RhPdCu (P4/nmm, no. 129) | r2SCAN meta-GGA | formation energy: -0.01 eV per atom
CaSi2 (P63mc) | r2SCAN meta-GGA | number of 3p electrons per silicon atom in filled states: 3.2 | occupied Si 3p band centre relative to EF: -3.80 eV
Chevrel phase InMo6Se8 (R-3, no. 148) | r2SCAN meta-GGA | number of 5s electrons per indium atom in filled states: 1.7 | occupied In 5s band centre relative to EF: -3.40 eV | number of 5p electrons per indium atom in filled states: 1.1 | number of 4d electrons per molybdenum atom in filled states: 5.2 | occupied Mo 4d band centre relative to EF: -2.41 eV | number of 4p electrons per selenium atom in filled states: 4.4
Ti3WMn2 (P4/mmm, no. 123) | r2SCAN meta-GGA | lightness in the CIE L*a*b* color space: 76 | redness (a*): -1 | yellowness (b*): 5 | CIELAB chroma: 5